{"formula": "Ti4MnAl3", "sg": "P4/mmm", "xc": "r2SCAN + spin-orbit coupling", "MAE density [MJ/m³]": 0.0057, "magneto-crystalline anisotropy energy E_MCA [meV per magnetic atom]": 0.0015}
{"formula": "InSbSe", "sg": "Cm", "xc": "r2SCAN+rVV10", "root mean square displacement (RMSD) of In along the crystallographic a axis at 298 K [Å]": 0.150, "r.m.s. amplitude of vibration of indium parallel to the b axis at 298 K [Å]": 0.121, "square root of the c-axis mean-square displacement (MSD) of In at 298 K [Å]": 0.126, "root mean square displacement (RMSD) of Sb along the crystallographic a axis at 298 K [Å]": 0.152, "r.m.s. amplitude of vibration of antimony parallel to the b axis at 298 K [Å]": 0.142, "square root of the c-axis mean-square displacement (MSD) of Sb at 298 K [Å]": 0.198}
{"formula": "La₂Pd₄SiSn₃", "sg": "P-4m2, no. 115", "xc": "DFT-r2SCAN", "remark": "metallic, and in good metals electrons carry most of the heat", "ratio of bulk modulus to shear modulus": 6.09, "transverse acoustic velocity [km/s]": 1.44, "average elastic wave velocity v_m [km/s]": 1.63, "Debye temperature T_D [K]": 174, "glass limit of κ_lat [W/(m K)]": 0.49}
{"formula": "MgOs2O6", "sg": "P42/mnm", "xc": "DFT-r2SCAN", "absolute value of eQV_zz/h at the osmium nucleus [MHz]": 160, "highest NQR transition frequency for Os [MHz]": 88.4}
{"formula": "Cu2GeS3", "sg": "Imm2", "case": "S on Ge's site", "xc": "DFT-HSE06", "acceptor ionization energy (0/-) [eV]": 0.44, "charge-state transition level (0/-) under the CBM [eV]": 0.21}
{"formula": "Si2ON2", "sg": "Cmc21", "case": "Nb on Si's site, in the growth that favours it most", "xc": "r2SCAN with HSE06 band edges", "formation energy with the Fermi level at midgap [eV]": 2.88}
{"formula": "AsIn₂P", "sg": "I-42d, no. 122", "case": "point defect V_P", "xc": "DFT-HSE06", "charge-state transition level (3+/+) referenced to the VBM [eV]": 0.09, "charge-state transition level (3+/+) under the CBM [eV]": 0.82, "charge-state transition level (+/-) referenced to the VBM [eV]": 0.80, "charge-state transition level (+/-) under the CBM [eV]": 0.11}
{"formula": "MnRuV₆", "sg": "Amm2, no. 38", "xc": "r2SCAN + spin-orbit coupling", "Mn orbital moment for magnetization along the b axis [μ_B]": 0.010, "Ru orbital moment for magnetization along the b axis [μ_B]": 0.009, "orbital magnetic moment of manganese with spins along the a axis [μ_B]": 0.008, "orbital magnetic moment of ruthenium with spins along the a axis [μ_B]": 0.008}
{"formula": "Ti2Ni2IrPtGa2", "sg": "Pm", "xc": "DFT-r2SCAN", "Fermi-level DOS including spin-orbit effects [per eV per atom]": 0.61}
{"formula": "film of TaN(10-10) (P-62m) on SnSe₂(0001)", "xc": "r2SCAN+rVV10 with HSE06 band edges", "remark": "this method failed a lab check: a barrier's change between two metals on one substrate", "barrier height Φ_Bn [eV]": 0.20, "barrier height Φ_Bp [eV]": 1.06}
{"formula": "Ba3Sc2Cr2As2O5", "sg": "I4/mmm", "xc": "DFT-r2SCAN", "remark": "With all its spins parallel, the crystal lies 81 meV per spin above this order in r2SCAN, which is far more than in the model. So its spins don't follow the model, and none of these values can be relied on", "paramagnetic Curie–Weiss temperature [K]": 1180}
{"formula": "wurtzite boron phosphide", "case": "point defect Bᵢ", "xc": "DFT-HSE06", "remark": "further charges may be stable", "charge-state transition level (+/-) referenced to the VBM [eV]": 0.97, "charge-state transition level (+/-) under the CBM [eV]": 0.74}